DFT results

Within r2SCAN+D4, ordered Bi₂Te₂.₅S₀.₅ (space group Cm) is found to have a volume per atom of 34 Å^3/atom.
Al₁₂BaO₁₉ (space group P6₃mc) was studied in r²SCAN, where its volume per atom equals 9 Å^3/atom.
ordered Hf₀.₁₂₅Zr₀.₈₇₅ (space group P6̄m2) was studied in r²SCAN, where its volume per atom equals 23 Å^3/atom.
Within r²SCAN, BaCu₂Ge (space group Pmmn) is found to have a volume per atom of 22 Å^3/atom.